The reaction O-H* + HfCp2Me2 → O-Hf(C5H5)2Me* + CH4 (HfCp2Me2 = bis(cyclopentadienyl)dimethylhafnium) on amorphous Ta2O5 with 4.7 OH per nm² (1.27 nm² cell, gas at 10 Pa) was studied in transition-state theory on rev-vdW-DF2//r²SCAN+rVV10 (remark: this method missed its lab check on sticking probabilities; one patch of a glass that a learned potential made; the saddle covers only part of the step; the slab has a lower form), where its log10(net TOF / s⁻¹) at 150 °C, without competing reactions equals 4.1, its log10(net TOF / s⁻¹) at 250 °C, without competing reactions equals 4.1, its log10(net TOF / s⁻¹) at 350 °C, without competing reactions equals 3.8 and its log10(net TOF / s⁻¹) at 450 °C, without competing reactions equals 3.2.
The reaction O-H* + Hf(NMe2)4 → O-Hf(NMe2)3* + HNMe2 (Hf(NMe2)4 = tetrakis(dimethylamido)hafnium) at a full inhibitor layer of bis(dimethylamino)dimethylsilane (bound by SiMe2(NMe2)2 + H* → SiC4H12N* + C2H7N; 1.7 per nm²), less one molecule per cell, on a-HfO2 with a surface OH coverage of 6.7 per nm² (1.19 nm² cell, gas at 10 Pa) was studied in transition-state theory on HSE06-D3(BJ)//r²SCAN+rVV10 (remark: not checked against measurements; one patch of a glass that a learned potential made; other bonds change too; with estimated vibrations), where its log10(net TOF / s⁻¹) at 150 °C, without competing reactions equals 4.1, its log10(net TOF / s⁻¹) at 250 °C, without competing reactions equals 4.1 and its log10(net TOF / s⁻¹) at 350 °C, without competing reactions equals 4.0.
The reaction O-H* + HfCl4 → O-HfCl3* + HCl at a full inhibitor layer of acetic acid (bound by AcOH + OH* → C2H3O2* + H2O; 5.4 per nm²), less one molecule per cell, on a-Al2O3 with a surface OH coverage of 7.2 per nm² (1.11 nm² cell, gas at 10 Pa) was studied in transition-state theory on HSE06-D3(BJ)//r²SCAN+rVV10 (remark: not checked against measurements; one patch of a glass that a learned potential made; the reference layer relaxed to a lower form; the slab has a lower form; with estimated vibrations), where its log10(net TOF / s⁻¹) at 150 °C, without competing reactions equals -9.8, its log10(net TOF / s⁻¹) at 250 °C, without competing reactions equals -5.4 and its log10(net TOF / s⁻¹) at 350 °C, without competing reactions equals -2.5.
Within transition-state theory on HSE06-D3(BJ)//r²SCAN+rVV10, the reaction [C6H4N3]* + HfCl4 → Cl* + [C6H4N3]HfCl3 at a full inhibitor layer of benzotriazole (bound by benzotriazole + NH2* → C6H4N3* + NH3; 3.4 per nm²), less one molecule per cell, on a-Si3N4 with 4.3 NH2/nm² and 4.3 NH/nm² (1.16 nm² cell, gas at 10 Pa) (remark: not checked against measurements; an unconfirmed saddle; its edge-sharing tetrahedra may be unusually reactive; one patch of a glass that a learned potential made; the slab has a lower form; with estimated vibrations) is found to have a log10(net TOF / s⁻¹) at 150 °C, without competing reactions of -1.0, a log10(net TOF / s⁻¹) at 250 °C, without competing reactions of 2.9 and a log10(net TOF / s⁻¹) at 350 °C, without competing reactions of 3.5.
Within transition-state theory on r²SCAN+rVV10, the reaction Mo(NMe2)4 → C8H23MoN4* + H* (by C-H scission, on the surface's metal atoms; Mo(NMe2)4 = tetrakis(dimethylamido)molybdenum) at a full inhibitor layer of aniline (bound by aniline → C6H6N* + ½ H2; 4.5 per nm²) on bare TiN(100) (1.78 nm² cell, gas at 10 Pa) (remark: not checked against measurements; from a constrained structure, not a true saddle; its electronic state is in doubt; the final products' energy is unknown; the inhibitors move aside, over an unknown barrier; with estimated vibrations) is found to have a log10(net TOF / s⁻¹) at 150 °C, without competing reactions of -50.0, a log10(net TOF / s⁻¹) at 250 °C, without competing reactions of -41.7 and a log10(net TOF / s⁻¹) at 350 °C, without competing reactions of -36.1.
Within transition-state theory on rev-vdW-DF2//r²SCAN+rVV10, the reaction RuO4 → RuO3* + O* at a full inhibitor layer of acetylacetone (enol) (bound by Hacac → C5H7O2* + ½ H2; 2.5 per nm²), less one molecule per cell, on pristine Ru(0001) (1.57 nm² cell, gas at 10 Pa) (remark: not checked against measurements; other bonds change too; with estimated vibrations) is found to have a log10(net TOF / s⁻¹) at 150 °C, without competing reactions of 4.3, a log10(net TOF / s⁻¹) at 250 °C, without competing reactions of 4.3 and a log10(net TOF / s⁻¹) at 350 °C, without competing reactions of 4.2.
Within transition-state theory on ωB97M-V//r²SCAN+rVV10, the reaction O-H* + Ru(EtCp)(NC4H4) → O-Ru(EtCp)* + pyrrole (Ru(EtCp)(NC4H4) = (ethylcyclopentadienyl)(pyrrolyl)ruthenium) at a full inhibitor layer of (dimethylamino)trimethylsilane (bound by SiMe3(NMe2) + H* → SiC3H9* + C2H7N; 0.7 per nm²) on methylated amorphous SiO2 (a model of SiOCH), with 2.8 Si-CH3 and 1.4 OH per nm² (1.45 nm² cell, gas at 10 Pa) (remark: not checked against measurements; from a constrained structure, not a true saddle; one patch of a glass that a learned potential made; the slab may have a lower form; the true top may be higher; with estimated vibrations) is found to have a log10(net TOF / s⁻¹) at 150 °C, without competing reactions of -14.5, a log10(net TOF / s⁻¹) at 250 °C, without competing reactions of -11.1 and a log10(net TOF / s⁻¹) at 350 °C, without competing reactions of -8.8.
Within transition-state theory on rev-vdW-DF2//r²SCAN+rVV10, the reaction Mo(NMe2)4 → Mo(NMe2)3* + NMe2* (Mo(NMe2)4 = tetrakis(dimethylamido)molybdenum) at a full inhibitor layer of acetic acid (bound by AcOH → C2H3O2* + ½ H2; 7.4 per nm²) on pristine W(110) (1.48 nm² cell, gas at 10 Pa) (remark: not checked against measurements; from a constrained structure, not a true saddle; the final products' energy is unknown; the inhibitors move aside, over an unknown barrier; with estimated vibrations) is found to have a log10(net TOF / s⁻¹) at 150 °C, without competing reactions of -97.6, a log10(net TOF / s⁻¹) at 250 °C, without competing reactions of -80.2 and a log10(net TOF / s⁻¹) at 350 °C, without competing reactions of -68.3.
Within transition-state theory on ωB97M-V//r²SCAN+rVV10, the reaction Si-H* + RuCp2 → Si-Ru(C5H5)* + CpH (RuCp2 = bis(cyclopentadienyl)ruthenium) on 4H-SiC(0001), with one H on each top Si atom (0.98 nm² cell, gas at 10 Pa) (remark: r2SCAN+rVV10 missed its lab check on sticking probabilities; a higher saddle may lie on the way; on the hexagonally stacked one of this polytype's two terraces) is found to have a log10(net TOF / s⁻¹) at 150 °C, without competing reactions of -35.1, a log10(net TOF / s⁻¹) at 250 °C, without competing reactions of -28.3, a log10(net TOF / s⁻¹) at 350 °C, without competing reactions of -23.6 and a log10(net TOF / s⁻¹) at 450 °C, without competing reactions of -20.1.
The reaction O-H* + HfCl4 → O-HfCl3* + HCl at a full inhibitor layer of butylphosphonic acid (bound by BuPO3H2 + OH* → PC4H10O3* + H2O; 3.4 per nm²) on a-TiO2 with a surface OH coverage of 4.1 per nm² (1.46 nm² cell, gas at 10 Pa) was studied in transition-state theory on r²SCAN+rVV10 (remark: not checked against measurements; a surface atom is drawn up, over an unknown barrier; from a constrained structure, not a true saddle; one patch of a glass that a learned potential made; other bonds change too; with estimated vibrations), where its log10(net TOF / s⁻¹) at 150 °C, without competing reactions equals -26.0, its log10(net TOF / s⁻¹) at 250 °C, without competing reactions equals -18.6 and its log10(net TOF / s⁻¹) at 350 °C, without competing reactions equals -13.8.
The reaction Ru(EtCp)2 → C14H17Ru* + H* (by C-H scission; Ru(EtCp)2 = bis(ethylcyclopentadienyl)ruthenium) on amorphous WO3 with 4.1 OH per nm² (a model of tungsten's native oxide) (1.46 nm² cell, gas at 10 Pa) was studied in transition-state theory on r²SCAN+rVV10 (remark: this method missed its lab check on sticking probabilities; a by-product's leaving isn't counted; a higher saddle may lie on the way; an unconfirmed saddle; an upper limit; one patch of a glass that a learned potential made; the product can fall back, so it assumes a further step that takes 1 s; with estimated vibrations), where its log10(net TOF / s⁻¹) at 150 °C, without competing reactions equals -19.0, its log10(net TOF / s⁻¹) at 250 °C, without competing reactions equals -18.1, its log10(net TOF / s⁻¹) at 350 °C, without competing reactions equals -17.5 and its log10(net TOF / s⁻¹) at 450 °C, without competing reactions equals -17.0.
The reaction O-[C3H9Si]* + HfCl4 → O-HfCl3* + [C3H9Si]Cl at a full inhibitor layer of (dimethylamino)trimethylsilane (bound by SiMe3(NMe2) + H* → SiC3H9* + C2H7N; 3.4 per nm²), less one molecule per cell, on amorphous InGaZnO4 with 6.9 OH per nm² (1.16 nm² cell, gas at 10 Pa) was studied in transition-state theory on ωB97M-V//r²SCAN+rVV10 (remark: not checked against measurements; includes a rearrangement of the surface; one patch of a glass that a learned potential made; the slab has a lower form; with estimated vibrations), where its log10(net TOF / s⁻¹) at 150 °C, without competing reactions equals -6.6, its log10(net TOF / s⁻¹) at 250 °C, without competing reactions equals -5.5 and its log10(net TOF / s⁻¹) at 350 °C, without competing reactions equals -4.7.
The reaction [C6H6N]H* + Hf(NMe2)4 → [C6H6N]Hf(NMe2)3* + HNMe2 (Hf(NMe2)4 = tetrakis(dimethylamido)hafnium) at a full inhibitor layer of aniline (bound by aniline → aniline*; 1.8 per nm²) on pristine Pt(111) (1.67 nm² cell, gas at 10 Pa) was studied in transition-state theory on rev-vdW-DF2//r²SCAN+rVV10 (remark: not checked against measurements; with estimated vibrations), where its log10(net TOF / s⁻¹) at 150 °C, without competing reactions equals -1.3, its log10(net TOF / s⁻¹) at 250 °C, without competing reactions equals -2.2 and its log10(net TOF / s⁻¹) at 350 °C, without competing reactions equals -2.8.
Within transition-state theory on optB88-vdW//r²SCAN+rVV10, the reaction O-H* + Ru(PhEt)(Et-chd) → O-Ru(Et-chd)(PhEt·H)* (Ru(PhEt)(Et-chd) = (1-ethyl-1,4-cyclohexadiene)(ethylbenzene)ruthenium) on Cu2O(100) with 5.6 bridging OH/nm² (model of native copper oxide) (1.43 nm² cell, gas at 10 Pa) (remark: r2SCAN+rVV10 missed its lab check on sticking probabilities; a lower path may exist; crowded by its periodic images; the product can fall back, so it assumes a further step that takes 1 s; with estimated vibrations) is found to have a log10(net TOF / s⁻¹) at 150 °C, without competing reactions of -13.6, a log10(net TOF / s⁻¹) at 250 °C, without competing reactions of -14.0, a log10(net TOF / s⁻¹) at 350 °C, without competing reactions of -14.3 and a log10(net TOF / s⁻¹) at 450 °C, without competing reactions of -14.5.
Within transition-state theory on ωB97M-V//r²SCAN+rVV10, the reaction [C4H8O]H* + Hf(NMe2)4 → [C4H8O]Hf(NMe2)3* + HNMe2 (Hf(NMe2)4 = tetrakis(dimethylamido)hafnium) at a full inhibitor layer of butanal (bound by butanal + H* → C4H9O*; 3.0 per nm²) on hydroxylated monoclinic ZrO2(-111) with 4.5 bridging OH nm⁻² (1.33 nm² cell, gas at 10 Pa) (remark: not checked against measurements; from a constrained structure, not a true saddle; the top may be a constrained point on the way into the layer; with estimated vibrations) is found to have a log10(net TOF / s⁻¹) at 150 °C, without competing reactions of -5.5, a log10(net TOF / s⁻¹) at 250 °C, without competing reactions of -5.9 and a log10(net TOF / s⁻¹) at 350 °C, without competing reactions of -6.1.
Within transition-state theory on r²SCAN+rVV10, the reaction [C4H10O3P]* + Ru(tmm)(CO)3 → [C4H10O3P]Ru(tmm)(CO)2* + CO (Ru(tmm)(CO)3 = tricarbonyl(trimethylenemethane)ruthenium) at a full inhibitor layer of butylphosphonic acid (bound by BuPO3H2 → PC4H10O3* + ½ H2; 5.4 per nm²) on pristine Cu(111) (1.48 nm² cell, gas at 10 Pa) (remark: not checked against measurements; from a constrained structure, not a true saddle; the final products' energy is unknown; with estimated vibrations) is found to have a log10(net TOF / s⁻¹) at 150 °C, without competing reactions of -64.6, a log10(net TOF / s⁻¹) at 250 °C, without competing reactions of -52.4 and a log10(net TOF / s⁻¹) at 350 °C, without competing reactions of -44.1.